## gas-phase ion-pair formation e⁻ + Co(MeCp)(CO)2 → Co(CO)2⁺ + MeCp⁻ + e⁻
r²SCAN-D4//ωB97X-D3(BJ) results
remark: not checked against measurements
thermochemical threshold Eth(0 K): 9.59 eV

## the gas-phase dissociative ionization e⁻ + Cu(OH)(Me-amd) → Cu(Me-amd) + OH⁺ + 2 e⁻, Me-amd: N,N'-dimethylacetamidinato
r²SCAN-D4//ωB97X-D3(BJ) results
remark: not checked against measurements; the double hybrid and the other functionals disagree
thermochemical threshold Eth(0 K): 16.58 eV

## the gas-phase dissociative electron attachment e⁻ + B(OiPr)3 → B(OiPr)2⁻ + OiPr
ωB97M-V//ωB97X-D3(BJ) results
remark: not checked against measurements
thermochemical threshold Eth(0 K): 5.32 eV

## the gas-phase dissociative ionization e⁻ + Si(O)HMe → SiHMe + O⁺ + 2 e⁻
B2GP-PLYP-D3(BJ)//ωB97X-D3(BJ) results
remark: not checked against measurements
thermochemical threshold Eth(0 K): 20.15 eV

## the gas-phase dissociative electron attachment e⁻ + TiF(NH3) → Ti(NH3) + F⁻
B2GP-PLYP-D3(BJ)//ωB97X-D3(BJ) results
remark: not checked against measurements; a ground state's spin is unsure
thermochemical threshold Eth(0 K): 2.69 eV

## the gas-phase ion-pair formation e⁻ + SiEtF3 → SiF3⁻ + C2H5⁺ + e⁻
CCSD(T)//ωB97X-D3(BJ) results
remark: not checked against measurements
thermochemical threshold Eth(0 K): 9.90 eV

## gas-phase dissociative ionization e⁻ + GaCl2(OSiMe3) → GaCl2⁺ + OSiMe3 + 2 e⁻
r²SCAN-D4//ωB97X-D3(BJ) results
remark: not checked against measurements
thermochemical threshold Eth(0 K): 12.48 eV

## gas-phase dissociative electron attachment e⁻ + HfCpCl3 → HfCpCl2⁻ + Cl
r²SCAN-D4//ωB97X-D3(BJ) results
remark: not checked against measurements; a ground state's spin is unsure
thermochemical threshold Eth(0 K): 4.37 eV

## dissociative ionization of gaseous GeCl2(OH) by electron impact to give GeCl2 + OH⁺ + 2 e⁻
ωB97M-V//ωB97X-D3(BJ) results
remark: not checked against measurements
thermochemical threshold Eth(0 K): 15.11 eV

## gas-phase dissociative electron attachment e⁻ + InMe(NCO) → In(NCO)⁻ + CH3
r²SCAN-D4//ωB97X-D3(BJ) results
remark: not checked against measurements
thermochemical threshold Eth(0 K): -0.08 eV

## gas-phase dissociative ionization e⁻ + InMeCl2 → InCl2 + CH3⁺ + 2 e⁻
r²SCAN-D4//ωB97X-D3(BJ) results
remark: not checked against measurements
thermochemical threshold Eth(0 K): 12.55 eV

## gas-phase negative ion formation via e⁻ + IrF(CO)2 → Ir(CO)2⁻ + F
B2GP-PLYP-D3(BJ)//ωB97X-D3(BJ) results
remark: not checked against measurements
thermochemical threshold Eth(0 K): 2.36 eV

## gas-phase DEA pathway of AlH3(NH3) with AlH3⁻ as the ionic fragment and NH3 as the neutral fragment
B2GP-PLYP-D3(BJ)//ωB97X-D3(BJ) results
remark: not checked against measurements
thermochemical threshold Eth(0 K): 0.84 eV

## the gas-phase dissociative ionization e⁻ + SnI → Sn + I⁺ + 2 e⁻
CCSD(T)//ωB97X-D3(BJ) results
remark: not checked against measurements; an atom's spin-orbit lowering may be too small
thermochemical threshold Eth(0 K): 12.92 eV

## formation of the Al(OH)⁺/OH⁻ ion pair in electron collisions with free Al(OH)2 molecules
PBE0-D3(BJ)//ωB97X-D3(BJ) results
remark: not checked against measurements
thermochemical threshold Eth(0 K): 10.67 eV

## gas-phase dissociative ionization e⁻ + GaMe(OiPr) → GaMe + OiPr⁺ (rearranged) + 2 e⁻
B2GP-PLYP-D3(BJ)//ωB97X-D3(BJ) results
remark: not checked against measurements
thermochemical threshold Eth(0 K): 8.05 eV